First-principles data

r2SCAN+SOC predicts that VMoAlGe3 [Cm, monoclinic] has a theoretical energy gap of 0.00 eV.
AM05 predicts that VWB4 [Pmma, orthorhombic] has a theoretical energy gap of 0.00 eV.
HSE06 predicts that In2AlGaSe4 [P1, triclinic] has a theoretical energy gap of 0.67 eV.
evGW0@r2SCAN gives PbSbAsO6 [P312, trigonal] a theoretical energy gap of 4.50 eV.
HSE06 gives Hf2VIn [P4/mmm] a theoretical energy gap of 0.00 eV.
HSE06+D3 gives C2H7NS [Cc] (at 4.5 GPa) a theoretical energy gap of 5.22 eV.
LDA gives Y3ScGeBiS2 [Pm] a theoretical energy gap of 0.00 eV.
SG4 gives HgCdZn5O7 [R3m, rhombohedral] a theoretical energy gap of 0.00 eV.
HSE06+D3(BJ) predicts that Bi2Sb2Se3Te3 [R-3m, rhombohedral] (R-3m ordered phase, 20% dissimilar pairs) has a theoretical energy gap of 0.39 eV.
HSE06 predicts that Mg2Mn2S3Se [Cm, monoclinic] (uniaxial strain ∥ [001]: +3%, transverse dimensions constant) has a theoretical energy gap of 2.93 eV.
vdW-DF2 predicts that wolframite indium tantalate [P2/c, monoclinic] (uniaxial strain ∥ [100]: -3%, transverse dimensions constant) has a theoretical energy gap of 3.79 eV.
HSE06 predicts that LiSnNO [Pmmn, orthorhombic] has a theoretical energy gap of 2.38 eV.
LDA (VWN) gives ScZrBi [P4/nmm, tetragonal] a theoretical energy gap of 0.00 eV.
optB88-vdW gives Mg2GeSe4 [Fd-3m, cubic] ((001)-plane biaxial strain: +0.75%) a theoretical energy gap of 0.00 eV. Experiment gives unstrained Mg2GeSe4 (orthorhombic, Pnma) a band gap of 2.02 eV (single crystal).
LDA+U predicts that Pr3Sn [Pm-3m, cubic] has a theoretical energy gap of 0.00 eV.
SCAN+rVV10 predicts that AgCd2GaO4 [Ama2, orthorhombic] has a theoretical energy gap of 0.00 eV.